Simulation summary

Compound, Case, Method, Interatomic distance of the newly created B-In bond in the reaction product [angstrom], Interatomic distance of the newly created C-In bond in the reaction product [angstrom]
2×2 In adatom structure of clean InN(0001), "reaction B(C2H5)3(g) → B(C2H5)2* + C2H5* (dissociative adsorption; B(C2H5)2 goes to the In adatom and C2H5 to the In rest atom) at an adatom and the nearest rest atom (bare In and bare In), A = 1.30 nm² per surface cell", r2SCAN+rVV10, 2.30, 2.21